Computed values

formula	space group	system	method	remark	heat of formation [eV atom⁻¹]
Y3Sc3SiSe3S2	P1	-	PET-MAD-S 1.6 (machine-learned potential)	-	-1.89
Pt4Mn5Fe	No. 38	-	DFT-PBEsol	doubtful	-0.06
Al5Ir6Zr	No. 65	-	SCAN+rVV10	doubtful: it includes the strain energy of another functional's geometry	-1.10
Sc3PtGa5	P-62m	-	r2SCAN+SOC	doubtful: it includes the strain energy of another functional's geometry	-0.88
GaCrSe3	No. 11	-	rVV10	-	-0.46
PdCsCl3	No. 72	-	DFT-r2SCAN	-	-1.36
ordered W0.6Mo0.4SSe	No. 8	-	HSE06+D3(BJ)	doubtful: it includes the strain energy of another functional's geometry	-0.84
AlGaCu	No. 129	-	DFT-r2SCAN	-	-0.16
BaBi2O4	R-3m	sheet, 1 layer	SevenNet-0+D3(BJ) (machine-learned potential)	-	-1.69
LaGaAl3	I4mm	-	DFT-PBEsol	-	-0.43
ordered Hg0.5Zn0.5S	No. 33	-	r2SCAN+D4+SOC	doubtful: it includes the strain energy of another functional's geometry	-0.66
Hf3TiIn	Cmcm	-	DFT-r2SCAN	-	-0.10
Ru2LaGeP	No. 107	-	DFT-HSE06	doubtful: it includes the strain energy of another functional's geometry	-1.08
Al2Pt3Ca	No. 191	-	DFT-HSE06	-	-1.18
Zn3Co2Hf3	No. 189	-	DFT-HSE06	doubtful: it includes the strain energy of another functional's geometry	-0.16
CsCu2Cl2I	P21/m	-	DFT-r2SCAN	-	-1.10